Calculated properties

At the r2SCAN level, Ba3AlF9 [Pnma] shows an effective mass of electrons of 0.50 m_0.
At the r2SCAN+rVV10 level, BaAl2Se4 [I4/m] shows an effective mass of electrons of 0.49 m_0.
According to r2SCAN+U, MgAlCrO4 spinel [Imma] has an effective mass of electrons of 1.60 m_0.
At the r2SCAN+rVV10 level, RbHBrCl [Cm] shows an effective mass of electrons of 0.45 m_0.
At the r2SCAN level, MgSn2F6 [P2_1/c] shows an effective mass of electrons of 1.20 m_0.
At the r2SCAN level, CaNpO4 [C2/m] shows an effective mass of electrons of 9.40 m_0.
At the r2SCAN level, Na3InF6 [R-3] shows an effective mass of electrons of 0.63 m_0.
According to r2SCAN+rVV10, Na4PoSe [P4/mmm] has an effective mass of electrons of 0.22 m_0.